Calculated properties

LaLu2TaO7 [Cmcm], +1.5% biaxial strain in the (001) plane by DFT (PBEsol) -> median optical excitation energy 8.244 eV, elastic strain energy 5.189 meV/atom, mean biaxial stress (tension positive) 4.461 GPa
CsRbMgCrH₆ [#156], ferromagnetic (0001) planes stacked antiferromagnetically by HSEsol -> calculated band gap 1.9 eV
Ba₃Bi₂As₄ [#15] by PET-OMAD-S+D3(BJ) (machine-learned potential) -> formation energy from the elements -0.7 eV/atom
Ga3Sn2 [R-3m] by hybrid DFT (HSE06) -> N(E) within ~0.2 eV of EF 0.404 states/eV per atom
Cd₂SeTe [#156] by hybrid DFT (HSE06) -> calculated direct gap Eg,dir 1.016 eV
NbW₄Mo₂ [#8], biaxially strained by +3% in the (001) plane by DFT (r2SCAN) -> average volume per atom 17 Å3/atom
Co₂Sn₃ [#116] by DFT (PBEsol) -> unit-cell edge length a 6.029 Å, unit cell dimension c 9.629 Å, crystal density 8.996 g/cc, average distance from each atom to its closest neighbor 2.524 Å
BaBi₂O₄ [#227] by DFT (PBEsol) -> average electron effective mass 0.41 m0